First-principles data

crystal	symmetry	case	theory	remark	surface energy [J/m²]
Cs2RbYCl6	Fm-3m	(111)-oriented surface	r2SCAN	perhaps lowered by a distortion	0.16
Mg2CdS3	Cmc21	(100)-oriented surface	r2SCAN	-	0.55
TiNbB3	Cmcm	(151)-oriented surface	r2SCAN	-	3.21
Ag4TeSe2	P1	(10-1)-oriented surface	r2SCAN+rVV10	-	0.50
Ba4Cu2Sc2O9	Fmmm	(110)-oriented surface	r2SCAN	-	1.01
La2Sc2O5	Imma	(010)-oriented surface	r2SCAN+rVV10	-	1.29
ZrRuH3	Cmcm	(010)-oriented surface	r2SCAN+rVV10	-	1.08
CuSbTe	C2/m	(101)-oriented surface	r2SCAN+rVV10	-	0.29